Q: What does rVV10 give for GaSb5Te9 (P3m1) (remark: without LO-TO splitting)?
A: The highest optical phonon frequency at Γ is 160 cm^-1.

Task: estimate the PET-MAD-S 1.6 (machine-learned potential) result for Al2In (P-3m1) (-3% biaxial strain parallel to (0001), zero out-of-plane strain) (remark: without LO-TO splitting).
Answer: highest optical phonon frequency at Γ 314 cm^-1

Task: estimate the SevenNet-l3i5 (machine-learned potential) result for LaBiCu2O4 (P-3m1) (remark: without LO-TO splitting).
Answer: highest optical phonon frequency at Γ 681 cm^-1

Q: What does SevenNet-0 (machine-learned potential) give for HfOSn2Ti5 (Cm) (remark: without LO-TO splitting)?
A: The highest optical phonon frequency at Γ is 360 cm^-1.

Q: What does MACE-MPA-0 (machine-learned potential) give for Ga2MnNi5 (I4/mmm) (remark: not the ground state; without LO-TO splitting)?
A: The highest optical phonon frequency at Γ is 245 cm^-1.

Q: What does PBEsol give for Ag2Ga2ScSr (P-3m1) (remark: without LO-TO splitting)?
A: The highest optical phonon frequency at Γ is 211 cm^-1.

Task: estimate the PBEsol result for C2GeSeZr4 (P-6m2) (remark: without LO-TO splitting).
Answer: highest optical phonon frequency at Γ 567 cm^-1

Task: estimate the GAM result for SrTe3 (P-421m) (remark: without LO-TO splitting).
Answer: highest optical phonon frequency at Γ 161 cm^-1

Q: What does MACE-MPA-0+D3(BJ) (machine-learned potential) give for BrI3La2O4Sb2 (I4mm) (remark: without LO-TO splitting)?
A: The highest optical phonon frequency at Γ is 514 cm^-1.

Q: What does r2SCAN give for Pt3Rh (Pm-3m) (+2.4% biaxial strain parallel to (001), zero out-of-plane strain) (remark: without LO-TO splitting)?
A: The highest optical phonon frequency at Γ is 180 cm^-1.

Task: estimate the PET-OMat-S (machine-learned potential) result for AuSbSn (F-43m) (remark: without LO-TO splitting).
Answer: highest optical phonon frequency at Γ 90 cm^-1

Task: estimate the PBEsol result for RuTa5W4 (P4/mmm) (remark: without LO-TO splitting).
Answer: highest optical phonon frequency at Γ 215 cm^-1

Q: What does HISS+SOC give for CaO8Se2Tl2 (R-3m) (remark: without LO-TO splitting)?
A: The highest optical phonon frequency at Γ is 974 cm^-1.

Q: What does PET-OMat-S (machine-learned potential) give for AlN4ScY2 (Pmm2) (remark: without LO-TO splitting)?
A: The highest optical phonon frequency at Γ is 630 cm^-1.

Q: What does PET-MAD-S 1.6 (machine-learned potential) give for F6SrW (Fm-3m) (relaxed from Fm-3m) (remark: without LO-TO splitting)?
A: The highest optical phonon frequency at Γ is 641 cm^-1.

Q: What does EAM (force field) give for Co4Cu5Ni (Cm) (remark: without LO-TO splitting)?
A: The highest optical phonon frequency at Γ is 294 cm^-1.

Q: What does MACE-MPA-0 (machine-learned potential) give for Co3IrMoNi3 (P-4m2) (remark: without LO-TO splitting)?
A: The highest optical phonon frequency at Γ is 211 cm^-1.

Q: What does MACE-MPA-0 (machine-learned potential) give for FeO8Sn2Ta (Immm) (remark: not the ground state; without LO-TO splitting)?
A: The highest optical phonon frequency at Γ is 760 cm^-1.

Task: estimate the MACE-MPA-0+D3(BJ) (machine-learned potential) result for C10H6B2F4N4 (C2/m) (pressurized to 4 GPa) (remark: without LO-TO splitting).
Answer: highest optical phonon frequency at Γ 3466 cm^-1

Q: What does PET-MAD-S 1.6 (machine-learned potential) give for C3H9Br2IS (C2/c) (pressurized to 2 GPa) (remark: without LO-TO splitting)?
A: The highest optical phonon frequency at Γ is 3197 cm^-1.

Q: What does PET-OMAD-S (machine-learned potential) give for SrCuGa (P63/mmc) (remark: without LO-TO splitting)?
A: The highest optical phonon frequency at Γ is 191 cm^-1.

Task: estimate the SevenNet-0 (machine-learned potential) result for CsRb2RhO4 (I-4m2) (remark: without LO-TO splitting).
Answer: highest optical phonon frequency at Γ 631 cm^-1

Q: What does PET-OMAD-S (machine-learned potential) give for Al5Rh4Ti (P4/mmm) (remark: without LO-TO splitting)?
A: The highest optical phonon frequency at Γ is 385 cm^-1.

Task: estimate the PET-OMat-S (machine-learned potential) result for Ag4BiCs4Sb3Tl4 (R3m) (remark: without LO-TO splitting).
Answer: highest optical phonon frequency at Γ 137 cm^-1

Task: estimate the SevenNet-0 (machine-learned potential) result for CsLaOTe (R3m) (remark: without LO-TO splitting).
Answer: highest optical phonon frequency at Γ 242 cm^-1

Q: What does PBEsol give for Co5Fe3MnPd (Pmm2) (remark: doubtful; without LO-TO splitting)?
A: The highest optical phonon frequency at Γ is 282 cm^-1.

Task: estimate the r2SCAN+D3(BJ) result for C10H10Br4 (P21/c) (pressurized to 6 GPa) (remark: without LO-TO splitting).
Answer: highest optical phonon frequency at Γ 3226 cm^-1

Task: estimate the r2SCAN+D3(BJ) result for C14H10In2Cl4O4 (P-1) (using the C14H10Al2Cl4O4 cell parameters) (remark: without LO-TO splitting).
Answer: highest optical phonon frequency at Γ 3215 cm^-1

Q: What does SevenNet-l3i5 (machine-learned potential) give for Co5Ni2Pd (R3m) (remark: without LO-TO splitting)?
A: The highest optical phonon frequency at Γ is 332 cm^-1.

Q: What does PET-MAD-S 1.6+D3(BJ) (machine-learned potential) give for AtBr3Si (Pmn21) (remark: without LO-TO splitting)?
A: The highest optical phonon frequency at Γ is 467 cm^-1.

Task: estimate the MACE-MPA-0 (machine-learned potential) result for In2Pd3Sn3 (R-3m) (remark: without LO-TO splitting).
Answer: highest optical phonon frequency at Γ 196 cm^-1

Q: What does GFN1-xTB (tight binding) give for Cu7Sn (Fm-3m) (remark: without LO-TO splitting)?
A: The highest optical phonon frequency at Γ is 215 cm^-1.